Computed values

Calculations on TlBiS2 in R-3m (on the lattice of TlInS2) with DFT (PBE) yield a DOS near E_F (about ±0.2 eV) of 0.040 states/eV per atom.
Calculations on TiZrC2 in P4/mmm with revPBE yield a DOS near E_F (about ±0.2 eV) of 0.154 states/eV per atom, a mean carrier speed at the Fermi energy of 4.860 10⁵ m/s, a VRH shear modulus G of 163.6 GPa, a VRH Young's modulus of 394.2 GPa, a c11 of 435.6 GPa and a c12 of 125.5 GPa.
With DFT (PBE), we obtain for rhombohedral Hf2Mo3C5 in No. 166 a DOS near E_F (about ±0.2 eV) of 0.431 states/eV per atom.
Calculations on NiAs-type chromium antimonide with DFT (PBE) yield a DOS near E_F (about ±0.2 eV) of 0.505 states/eV per atom, a mean carrier speed at the Fermi energy of 4.975 10⁵ m/s, a spin polarization around the Fermi energy of 32.96 % and a largest local spin magnetic moment μ_spin of 3.323 μB. In experiments on CrSb (P63/mmc), the ordered moment is 2.7 μB (for Cr, 298 K, neutron diffraction).
With DFT (LDA), we obtain for rhombohedral Ge7Si in No. 146 (+0.75% shear strain between [0001] and [1-100]) a DOS near E_F (about ±0.2 eV) of 0.171 states/eV per atom, a strain energy of 0.189 meV atom⁻¹ and a shearing stress (τ) of 0.374 GPa.
Calculations on Mo3Cr3Si2 in R32 (-3% uniaxial strain along [0001]) with revPBE yield a DOS near E_F (about ±0.2 eV) of 0.634 states/eV per atom.
Calculations on zinc-blende technetium mononitride with DFT (PBEsol) yield a DOS near E_F (about ±0.2 eV) of 0.635 states/eV per atom and a mean carrier speed at the Fermi energy of 2.476 10⁵ m/s.
Calculations on Sn2S3Se in Pm (on the lattice of W2S3Se) with DFT (LDA) yield a DOS near E_F (about ±0.2 eV) of 0.341 states/eV per atom.
With DFT (LDA), we obtain for rock-salt YAs in Fm-3m (on the lattice of YP) a DOS near E_F (about ±0.2 eV) of 0.122 states/eV per atom.
Calculations on rhombohedral Y2Ni3AsCl in No. 160 with DFT (PBEsol) yield a DOS near E_F (about ±0.2 eV) of 0.538 states/eV per atom.
Calculations on InBAs2 in P3m1 with DFT (PBEsol) yield a DOS near E_F (about ±0.2 eV) of 0.181 states/eV per atom and a mean carrier speed at the Fermi energy of 4.253 10⁵ m/s.
Calculations on Mo6PtAl in Pm-3 (+1.6% biaxial strain in the (110) plane, other dimensions held) with DFT (PBEsol) (remark: doubtful) yield a DOS near E_F (about ±0.2 eV) of 0.624 states/eV per atom.